Relaxed structures from a DFT study of a free-standing (0001) film of 4 cation layers cut from hexagonal (P-3m1) La2O3; indexed on a 3.9 × 3.9 × 6.1 Å cell, 2×2 cell, with 2 × (O added as a peroxide) on each face per 53 Å² cell

They can include metastable forms, forms that only their symmetry keeps from distorting, and reference structures, such as a clean host or a free molecule. Many lattices were held, and may come from another functional. Learned potentials proposed many of the starting structures, and made any amorphous part.

A film (16 La and 28 O atoms), relaxed in r2SCAN+rVV10:
44
Lattice="7.8549 0 0 3.9274 6.8025 0 0 0 26.7" pbc="T T F"
O 6.557 0.752 6.985
O 5.497 1.365 7.797
O 7.646 4.658 7.885
O 1.821 1.244 8.116
O 3.766 4.609 8.116
La 7.663 2.404 8.422
La 9.609 5.769 8.42
La 5.729 5.769 8.589
La 3.657 2.427 8.863
O 7.163 0.4 9.787
O 3.855 0.045 10.219
O 5.826 3.441 10.22
O 9.695 3.48 10.161
O 4.306 6.589 10.564
La 7.847 4.542 11.646
La 5.843 1.167 11.782
La 1.998 1.136 11.866
La 3.94 4.511 11.866
O 7.851 2.28 12.412
O 9.806 5.675 12.411
O 3.918 2.277 12.482
O 5.913 5.658 12.473
O 5.868 1.153 14.228
O 7.863 4.533 14.218
O 1.975 1.136 14.289
O 3.93 4.531 14.289
La 7.842 2.3 14.834
La 9.783 5.675 14.834
La 5.938 5.643 14.918
La 3.934 2.268 15.054
O 7.476 0.222 16.135
O 2.084 3.327 16.539
O 5.956 3.37 16.481
O 7.927 6.765 16.481
O 4.618 6.41 16.913
La 8.123 4.383 17.837
La 6.051 1.042 18.11
La 2.171 1.042 18.28
La 4.119 4.406 18.279
O 8.014 2.2 18.584
O 9.96 5.566 18.583
O 4.134 2.152 18.816
O 6.284 5.446 18.904
O 5.223 6.058 19.715

A film (16 La and 28 O atoms), relaxed in r2SCAN+rVV10:
44
Lattice="7.8549 0 0 3.9274 6.8025 0 0 0 26.6" pbc="T T F"
O 3.086 0.743 7.023
O 6.264 1.359 7.752
O 2.133 1.377 7.947
O 4.237 4.727 7.868
O 8.174 4.677 8.052
La 4.312 2.452 8.305
La 10.163 5.938 8.353
La 6.21 5.792 8.511
La 8.037 2.495 8.781
O 4.592 0.431 9.696
O 6.08 3.445 10.018
O 7.862 0.113 10.136
O 1.967 3.359 10.355
O 7.5 6.605 10.535
La 3.922 4.54 11.614
La 5.934 1.129 11.765
La 1.92 1.19 11.78
La 7.868 4.49 11.815
O 3.967 2.286 12.357
O 5.868 5.662 12.368
O 9.844 5.664 12.38
O 7.822 2.261 12.492
O 3.961 4.542 14.107
O 1.939 1.139 14.22
O 5.916 1.142 14.232
O 7.816 4.517 14.243
La 3.915 2.313 14.785
La 9.863 5.613 14.82
La 5.849 5.674 14.835
La 7.862 2.263 14.986
O 4.282 0.197 16.064
O 9.816 3.445 16.244
O 3.921 6.688 16.465
O 5.703 3.36 16.582
O 7.192 6.372 16.905
La 3.746 4.308 17.819
La 5.572 1.01 18.088
La 1.62 0.865 18.248
La 7.471 4.35 18.296
O 3.609 2.126 18.546
O 7.546 2.076 18.73
O 9.65 5.425 18.653
O 5.519 5.444 18.851
O 8.696 6.061 19.577

A film (16 La and 28 O atoms), relaxed in r2SCAN+rVV10:
44
Lattice="7.8549 0 0 3.9274 6.8025 0 0 0 26.7" pbc="T T F"
O 8.592 4.106 7.016
O 7.438 4.772 7.63
O 5.573 1.314 7.88
O 1.723 1.227 8.168
O 3.723 4.69 8.171
La 7.549 2.441 8.443
La 9.513 5.842 8.443
La 3.625 2.436 8.67
La 5.65 5.805 8.73
O 7.182 0.385 9.739
O 5.919 3.536 10.154
O 7.746 6.708 10.151
O 9.719 3.454 10.29
O 4.238 6.62 10.651
La 7.822 4.55 11.683
La 5.9 1.128 11.811
La 1.998 1.182 11.837
La 3.897 4.477 11.837
O 3.976 2.237 12.449
O 7.847 2.29 12.446
O 9.791 5.663 12.445
O 5.867 5.678 12.46
O 5.906 1.123 14.24
O 1.983 1.138 14.254
O 3.927 4.511 14.254
O 7.798 4.565 14.251
La 7.878 2.325 14.864
La 9.776 5.619 14.863
La 5.874 5.673 14.889
La 3.951 2.251 15.017
O 7.536 0.181 16.049
O 2.051 3.343 16.41
O 4.028 0.095 16.548
O 5.856 3.267 16.548
O 4.592 6.416 16.961
La 6.123 0.996 17.97
La 8.147 4.363 18.03
La 2.26 0.961 18.256
La 4.227 4.362 18.258
O 8.05 2.11 18.531
O 10.051 5.573 18.529
O 6.202 5.488 18.821
O 4.335 2.029 19.07
O 3.182 2.696 19.684

A film (16 La and 28 O atoms), relaxed in r2SCAN+rVV10:
44
Lattice="7.8549 0 0 3.9274 6.8025 0 0 0 26.3" pbc="T T F"
O 0.751 0.632 6.997
O 7.517 4.683 7.626
O 1.822 1.321 7.735
O 5.551 1.27 7.708
O 3.621 4.595 7.929
La 7.491 2.417 8.202
La 9.468 5.813 8.196
La 5.561 5.754 8.477
La 3.775 2.4 8.554
O 9.116 3.737 9.521
O 5.714 3.411 9.888
O 3.868 0.025 9.992
O 0.038 0.048 10.139
O 2.264 3.208 10.441
La 7.833 4.557 11.535
La 1.924 1.062 11.626
La 5.875 1.112 11.555
La 3.96 4.558 11.657
O 7.817 2.296 12.219
O 9.793 5.65 12.231
O 3.928 2.252 12.274
O 5.921 5.632 12.276
O 5.877 1.126 14.025
O 7.808 4.542 14.023
O 1.96 1.103 14.069
O 3.972 4.517 14.08
La 7.857 2.307 14.642
La 3.917 2.243 14.744
La 9.775 5.598 14.673
La 5.921 5.662 14.764
O 7.536 0.163 15.859
O 9.843 3.46 16.162
O 7.907 6.763 16.308
O 5.986 3.251 16.41
O 4.569 6.362 16.777
La 6.081 1.068 17.745
La 8.094 4.292 17.823
La 2.263 0.901 18.104
La 4.237 4.294 18.096
O 8.059 2.033 18.37
O 4.214 2.041 18.592
O 10.051 5.64 18.565
O 6.187 5.449 18.672
O 9.989 4.368 19.303

A film (16 La and 28 O atoms), relaxed in r2SCAN+rVV10:
44
Lattice="7.8549 0 0 3.9274 6.8025 0 0 0 25.3" pbc="T T F"
O 2.005 1.442 6.976
O 7.995 4.827 7.027
O 3.949 4.834 7.129
O 5.965 1.436 7.281
La 5.972 5.941 7.388
La 3.942 2.582 7.743
La 7.999 2.598 7.767
La 9.907 5.978 7.901
O 3.434 0.445 8.937
O 6.365 4.05 8.987
O 9.829 3.507 9.34
O 7.768 0.074 9.585
O 5.502 3.171 9.794
O 8.319 6.582 9.822
La 1.934 1.126 10.974
La 3.892 4.611 11.028
La 7.865 4.51 11.134
La 5.977 1.114 11.216
O 3.879 2.258 11.692
O 5.911 5.692 11.687
O 7.926 2.284 11.76
O 9.794 5.627 11.837
O 1.9 1.119 13.545
O 3.961 4.569 13.462
O 5.952 1.137 13.612
O 7.837 4.514 13.612
La 3.853 2.282 14.087
La 5.883 5.694 14.168
La 7.891 2.279 14.325
La 9.861 5.584 14.274
O 4.325 0.224 15.508
O 5.44 3.616 15.477
O 2.056 3.343 15.709
O 3.932 6.672 15.97
O 7.39 6.148 16.315
O 6.394 2.948 16.363
La 3.848 4.225 17.398
La 1.827 0.787 17.543
La 5.881 0.813 17.56
La 7.787 4.254 17.911
O 3.858 1.959 18.015
O 9.806 5.365 18.177
O 7.821 1.95 18.324
O 5.764 5.365 18.28
